Computed values

r²SCAN on HSE06 geometries run on 4H-SiC [P63mc], complex of H in an interstitial position and a Si vacancy, 4H polytype, charge 0, spin 3/2, on the hexagonal site of Si, about C3v symmetry, nucleus: C with 3 Si at 1.84 to 1.85 Å, with the most spin, mean of 3 alike (remark: a state with opposed spins is lower; not HSE06's ground state; in a test radical the isotropic part was over 25% off the all-electron value) finished: isotropic ¹³C hyperfine coupling a = 50.5 MHz, axial ¹³C hyperfine coupling b (A∥ = a + 2b) = 21.7 MHz
PBEsol on HSE06 geometries run on C [Fd-3m], Al on C's site, charge 0, spin 1/2, about C3v symmetry, nucleus: C with 4 C at 1.54 Å, 2.73 Å from the atom with the most spin, mean of 3 alike finished: isotropic ¹³C hyperfine coupling a = -2.07 MHz, axial ¹³C hyperfine coupling b (A∥ = a + 2b) = 0.62 MHz, net spin on the atom (in its Voronoi cell) = 0.002 electrons